Calculated properties

Task: estimate the rev-vdW-DF2 result for the Al(N(CH3)2)2F surface species on the (Al,Co)-terminated CoAl(110) facet.
Answer: shortest bond from adsorbate Al to surface Co 2.38 Å, shortest bond from adsorbate Al to surface Al 2.87 Å, shortest bond from adsorbate N to surface Al 2.06 Å, Al-N bond length within the adsorbate 1.97 Å, C-N bond length within the adsorbate 1.48 Å and Al-F bond length within the adsorbate 1.69 Å